DFT results

crystal & symmetry & case & theory & remark & result \\
\hline
Li5Ni3N3 & P-62m, #189 & r2SCAN structure & LAK & - & ballistic conductance per unit area across the (0001) plane 1.28 ×10¹⁵ S/m²; ballistic conductance per unit area across the (10-10) plane 0.111 ×10¹⁵ S/m²; ballistic conductance per unit area across the (11-20) plane 0.115 ×10¹⁵ S/m²; ballistic conductance per unit area across the (10-11) plane 1.09 ×10¹⁵ S/m² \\
6-atom Ru cluster on the bare AlN(10-10) surface & - & lowest form found, unreacted with the surface & DFT-PBEsol & the same calculation in r2SCAN+rVV10 missed its lab check; a larger cell may hold a lower, longer shape; the flat form isn't level & island binding energy per atom with respect to well-separated adatoms (> 0 if bound) 1.75 eV; E_detach (one atom to an isolated adatom) 2.78 eV; energy per atom relative to the bulk metal 2.03 eV; per-atom atomization energy of the supported cluster, to free atoms and the bare surface 5.74 eV; binding energy relative to separate adsorbed clusters of 4 and 2 atoms (positive if bound) 3.42 eV; binding energy relative to separate adsorbed clusters of 3 and 3 atoms (positive if bound) 5.15 eV \\
tungsten disilicide & I4/mmm, #139 & freestanding 0.78 nm thick membrane with (001) surface orientation, made, 6 atomic layers, both faces Si-terminated and cut 1.29 Å above the next W layer, 300 K, current along [010] & DFT (r2SCAN) & not checked against measurements & ballistic conductance per unit width at E − EF = -0.2 eV 7.23 G₀/nm; ballistic conductance per unit width at E − EF = -0.1 eV 5.27 G₀/nm; ballistic conductance per unit width at E − EF = +0.1 eV 5.36 G₀/nm; ballistic conductance per unit width at E − EF = +0.2 eV 6.84 G₀/nm \\
gaseous Zn(OtBu)⁻ & - & singlet, anion of: (tert-butoxo)zinc & ωB97X-D3(BJ) & - & zero point energy (ZPE) 3.368 eV \\
amorphous In-Ga oxide (In:Ga = 1:1) & - & O atom (bonded to 1 In and 2 Ga; to 3 Ga without the defect; 3.03 Å from the defect) at interstitial H (charge +1; as a hydroxyl; nearest metals Ga at 2.4 Å, In at 2.7 Å, In at 2.8 Å, Ga at 3.1 Å and Ga at 3.3 Å) & LAK on r²SCAN geometries & such values missed their lab check; a learned potential made the glass & oxygen-17 quadrupolar coupling C_Q 3.11 MHz \\
amorphous SiO2 terminated with free OH groups at 1.4 per nm² & - & etch step (*O)2SiF2 + HF(g) + HF(g) → (*O)SiF3 + *OH + HF(g) (HF breaking the Si-O back bond, with a second HF as the proton's relay; once the site has reacted with 1 HF), at the Si that starts bonded to F at 1.58, F at 1.58, O at 1.59 and O at 1.60 Å, whose 1.60 Å bond breaks, 1.45 nm² cell & transition-state theory on HSE06-D3(BJ)//r²SCAN+rVV10 & r2SCAN+rVV10 missed its lab check on barriers; a lower adsorbed state, with the proton already passed, may exist; one patch of a glass that a learned potential made; one site of one small amorphous model; the surface is metastable, as it has a lower form & log10 k (k in s⁻¹, reaction from the adsorbed state, 25 °C) 1.4; log10 k (k in s⁻¹, reaction from the adsorbed state, 250 °C) 5.7; log10 k (k in s⁻¹, reaction from the adsorbed state, 600 °C) 8.0 \\
individual Re atom on free-standing graphene with a pore-6 defect (six atoms of one ring removed), its 6 edge atoms each decorated with a single F & - & - & HSE06+rVV10 on r²SCAN+rVV10 geometries & not checked against measurements; a trap on the path costs more to leave & barrier to cross the sheet from its landing position 1.46 eV \\
amorphous SnO2 & - & - & HISS & a learned potential made the glass; not checked against measurements; larger cells give narrower gaps & theoretical bandgap with tail states included 2.99 eV \\
amorphous InGaZnO4 cooled from the melt at 3 K/ps & - & Zn atom (bonded to 4 O; 3.47 Å from the defect) at an O vacancy (charge 0; the missing O was bonded to 1 Ga and 2 Zn; nearest metals Zn at 1.5 Å, Ga at 1.7 Å, Zn at 1.9 Å, Zn at 3.2 Å and Zn at 3.5 Å) & DFT (r2SCAN) & such values missed their lab check; a learned potential made the glass & zinc-67 quadrupolar coupling C_Q 26.6 MHz; quadrupole asymmetry parameter η 0.48 \\
cyclo[C(O)CCHCHCHCHCHCH]_ad + O_ad → cyclo[C(O)CCCHCHCHCHCH]_ad + OH_ad on the (111) surface of Cu & - & - & rev-vdW-DF2 & not checked against measurements & reaction energy at infinite separation of the adsorbed species 0.10 eV \\
Si0.5Ge0.5(100)-(2×1), with one F on each dimer atom & - & etch step (*Ge)GeF3 + H(g) → *Ge• + GeHF3(g) (H• breaking the last Ge-Ge back bond; once the site has reacted with 2 F2), 1.22 nm² cell & r²SCAN+rVV10 & one random arrangement of the alloy & ZPE correction to the reaction energy (separated reactants → separated products) 0.18 eV \\
decomposition of surface-bound SiH2 to surface-bound SiH and hydrogen adatom on Ru(10-15) & - & - & rev-vdW-DF2 & this method missed its lab check & energy barrier for the surface reaction from the adsorbed initial state 0.06 eV \\
a-SiOCN containing 11 at.% H (Si40O40N18C10H14 cell) & - & reaction Si-O + NH3 → Si-NH2 + H-O of one molecule with one Si-O bond, at one 1.64 Å bond picked as typical, with the attacked Si bonded to 4 O, and the leaving O to 2 Si at an angle of 114° to the bond & transition-state theory on r²SCAN+rVV10 & not checked against measurements; the glass is a bond-switching model; may be several orders of magnitude too high; the search may have missed a lower form; no tunnelling or back reaction & lg k at 25 °C (rate constant k in s⁻¹, reactant molecule already beside the bond) -22.3; log10 of the reaction rate per bond in s⁻¹ at 25 °C, in equilibrium with the gas at 1 bar -26.6 \\
nitrided GeO2 on Ge(001) & - & Ge atom (bonded to 2 N at 1.87 to 1.88 Å and 2 Ge at 2.46 to 2.57 Å; 0.8 Å into the Ge from the interface) in a stack & PBEsol ΔSCF on HSE06 geometries & atoms' shifts narrowly missed their lab check; one small model of the interface & core-level shift (CLS) of Ge 2p from its mean binding energy at interior sites of the germanium layer 0.61 eV; initial-state contribution to the Ge 2p core-level shift relative to the mean line inside the Ge 0.25 eV; final-state term of ΔEB(Ge 2p) relative to the mean line in the Ge interior 0.36 eV \\
CuAu-I Ga0.5Al0.5As & - & platinum dopant on an aluminum site, an ordered alloy & DFT (r2SCAN) & this charge state isn't settled & shortest Pt–As separation, defect charge +1 2.41 angstrom; Pt dopant offset from the lattice site at q = +1 0.17 angstrom; shortest Pt–As separation, defect charge 0 2.42 angstrom; Pt dopant offset from the lattice site at q = 0 0.16 angstrom; shortest Pt–As separation, defect charge -1 2.43 angstrom; Pt dopant offset from the lattice site at q = -1 0.15 angstrom \\
gas-phase reaction Sc(NEtMe)3 → ScH(NEtMe)2 + MeN=CHMe & - & - & ωB97M(2)//PBE0-D3(BJ) & not checked against measurements & ΔH_298K for the reaction 183.2 kJ/mol \\
ZrO2 & Pca21 & interstitial P & DD-RSH-CAM & a lower state may be missing; the guest may have taken a host atom's site; this method missed its lab check & (3-/1+) defect level above the top of the valence band 4.54 eV; (3-/1+) defect level below the bottom of the conduction band 1.93 eV \\
fluorinated wurtzite ZnO (10-10) surface with an F coverage of 11.9 nm⁻² & - & ligand transfer F* + GeCl4 → Cl* + GeFCl3, which hands Cl to a top Zn atom (originally bonded to 4 F and 1 O), 1.34 nm² cell & rev-vdW-DF2//r²SCAN+rVV10 & r2SCAN+rVV10 missed its lab check on barriers; the surface is metastable, as it has a lower form & intrinsic activation energy (relative to the adsorbed reactant) 0.50 eV; ΔETS (relative to the separated reactants) 0.10 eV; reverse barrier from the adsorbed products 0.86 eV; overall barrier height with desorption, max(Ej − Ei) for state j after state i 0.50 eV \\
amorphous MoO3 surface bearing 4.1 OH groups per square nanometer, a model of the native oxide on Mo metal & - & reaction [C4H9S]* + MoO2Cl2 → Cl* + [C4H9S]MoO2Cl at a full inhibitor layer of butanethiol (bound by BuSH + OH* → C4H9S* + H2O; 4.1 per nm²), 1.46 nm² cell, gas at 10 Pa & transition-state theory on HSE06-D3(BJ)//r²SCAN+rVV10 & not checked against measurements; no saddle was found; one patch of a glass that a learned potential made; the products lie above the transition state; with estimated vibrations & log10 γ (γ = reaction probability per collision) at 400 °C -12.4 \\
CH3CO dissociation to CH3C + O on Rh(111) with 6.0 preadsorbed CH3C per nm² & - & 1.01 nm² cell & rev-vdW-DF2 & - & length of the breaking C-O bond in the transition state 1.88 angstrom; magnitude of the imaginary frequency at the transition state in the rigid-slab approximation 519 cm-1; net Bader charge on the adsorbate in the activated complex -0.77 e; zero-point energy correction to the forward activation energy -0.06 eV \\
perovskite SrTiO3 with 4 Hf for Ti in 8 formula units & - & one quasi-random cell, stress-free, space group Cc, pseudocubic axes a ≤ b ≤ c & PBEsol on r²SCAN+rVV10 geometries & this method missed its lab check & aa component of the electronic dielectric tensor 5.14; high-frequency dielectric constant along b 5.11; high-frequency dielectric constant along c 5.11 \\
amorphous indium gallium zinc oxide with an atomic ratio of In:Ga:Zn = 1:3:2 & - & Zn atom (neighbours O at 1.91, 1.93, 1.99 and 2.00 Å; nearest metal Zn at 2.74 Å; 4.83 Å from the defect) at an O vacancy (charge +1; the missing O was bonded to 2 Ga and 1 Zn; nearest metals Ga at 1.6 Å, Ga at 1.9 Å, Zn at 2.1 Å, Zn at 3.8 Å and Ga at 3.8 Å) & LAK on r²SCAN geometries & a learned potential made the glass; this form is never the stable one in HSE06 & s-channel spin population in the atom's projector augmented-wave sphere 0.003 electrons; α minus β p-electron population in the atom's PAW sphere 0.002 electrons; on-site d spin population (PAW sphere) 0.001 electrons \\
oxygen vacancy in amorphous gallium–zinc oxide (Ga:Zn atomic ratio 1:1) & - & - & DFT (r2SCAN) & a learned potential made the glass; not checked against measurements; the RPA puts such levels lower in energy & σ over samples of E(+2/0), each charge state at its most stable site 0.15 eV \\
unsupported (010) nanosheet comprising 6 cationic layers of orthorhombic Pca21-Hf0.5Zr0.5O2 & - & polar axis c, Hf and Zr in alternate planes, with 2 HF taken up on each face per 27 Å² cell & r²SCAN+rVV10 & not checked against measurements; sensitive to the arrangement of H; the k-mesh can miss a band edge & electron affinity (EA) based on the bulk conduction band edge, averaged over the top and bottom surfaces 3.36 eV \\
In0.5Ga0.5As coherently grown on (001)-oriented InP & - & mean line of the regular In atoms inside the In0.5Ga0.5As in a stack & PBEsol ΔSCF on HSE06 geometries & one small model of the interface; the alloy is an ordered stand-in & ΔEB(In 3d) relative to InCl3(g) (solid from E_VBM of In0.5Ga0.5As, gas from E_vac) -9.02 eV \\
zinc blende Al0.75Sc0.25N with Gd on 12.5% of the cation sites & - & stress-free, one quasi-random Al30Sc12Gd6N48 cell & r²SCAN+rVV10 & - & crystal volume per cation-sublattice site 24.37 Å3 \\
threefold-coordinated N with a dangling bond (bonded to two Ga and one Al) near SiO2/Al0.25Ga0.75N interfaces on polar Al0.25Ga0.75N faces & - & 0.8 Å into the Al0.25Ga0.75N from interface 2, the N face, (000-1), of Al0.25Ga0.75N against SiO2, total charge 0, reaction: N• + H2 → N-H + H & r²SCAN+rVV10 & one path at one site in one model; not checked against measurements & reverse barrier 0.69 eV \\
amorphous In2O3 & - & O atom (bonded to 4 In; 2.90 Å from the defect) at an O vacancy holding one H (charge +1; as H on metal; the missing O was bonded to 3 In; nearest metals In at 2.2 Å, In at 2.2 Å, In at 2.3 Å, In at 3.8 Å and In at 3.8 Å) & HSE06 on r²SCAN geometries & such values missed their lab check; a learned potential made the glass & oxygen-17 quadrupolar coupling C_Q -2.19 MHz \\
clean Pt(111) & - & reaction Cl* + SiMe3* → SiMe3Cl (ligand's removal by a reducing agent's fragment; following SiMe3Cl → SiMe3* + Cl*; the grafted Si is bonded to one Pt of the surface), 1.07 nm² cell & rev-vdW-DF2//r²SCAN+rVV10 & not checked against measurements; its electronic state is in doubt & activation barrier 1.26 eV; reverse barrier from the adsorbed products 0.81 eV \\
silver & Fm-3m, #225 & freestanding 0.95 nm thick membrane with (111) surface orientation, made, 4 atomic layers, 300 K, current along [1-21] & PBEsol + non-self-consistent spin-orbit coupling on rescaled r²SCAN geometries & not checked against measurements & ballistic conductance per unit width at E − EF = -0.2 eV 10.6 G₀/nm; ballistic conductance per unit width at E − EF = -0.1 eV 10.8 G₀/nm; ballistic conductance per unit width at E − EF = +0.1 eV 10.7 G₀/nm; ballistic conductance per unit width at E − EF = +0.2 eV 10.8 G₀/nm \\
diamond cubic silicon & Fd-3m, #227 & substitutional boron adjacent to manganese at an interstitial site, charge 0, spin 2, about Cs symmetry, nucleus: B with 4 Si at 2.08 to 2.15 Å and 1 Mn at 2.25 Å, part of the defect, 2.25 Å from the atom with the most spin & hybrid DFT (HSE06) & in a test radical the isotropic part was over 25% off the all-electron value & smallest-magnitude principal value of the ¹¹B hyperfine tensor -3.91 MHz; intermediate-magnitude principal value of the ¹¹B hyperfine tensor -6.68 MHz; principal ¹¹B hyperfine coupling constant with the largest absolute value -7.02 MHz; core-polarization contribution to the ¹¹B isotropic hyperfine coupling constant -1.06 MHz \\
the reaction CHCHCHCH(CH)O* → CHCHCHCH(C)O* + H* on Mo(111) & - & - & optB88-vdW//rev-vdW-DF2 & not checked against measurements & reaction energy at infinite separation of the adsorbed species -0.67 eV \\